compound & space group & system & functional & remark & atomic volume [A^3/atom] \\
\hline
tantalum phosphide (TaP) & I4$_{1}$md, No. 109 & uniaxial [001] strain of -2.4% & r²SCAN & - & 15.6 \\
Pt$_{4}$Ru$_{3}$Fe & I4/mmm, No. 139 & - & HSE & not the ground state; doubtful & 14.4 \\